Formula  Space group  System  Functional  Remark  Maximum zone-center phonon frequency (no LO-TO splitting) [cm-1]
SrCa3S4  P4/mmm  -0.75% uniaxial strain along [110]  PET-OMat-S (machine-learned potential)  without LO-TO splitting  278
AgGaSe₂O₈  C2/m  biaxially strained by -3% in the (001) plane  DFT (PBEsol)  without LO-TO splitting  924